First-principles data

| formula | symmetry | case | theory | remark | result |
|---|---|---|---|---|---|
| trigonal Ti3GeO8 | #156 | - | rigid-ion Morse (force field) | doubtful: the cell and its end members may not have kept one structure | energy relative to the composition-weighted average of TiO2 and GeO2 in their P63/mmc forms 2.399 meV per atom |
| trigonal WMoSeTe3 | #156 | I-on-Te substitution (I_Te) (site 1 of 3), 1-in-12 replacement | MACE-MPA-0 (machine-learned potential) | doubtful: it includes the strain energy of another functional's geometry | substitution energy E_sub 0.7 eV |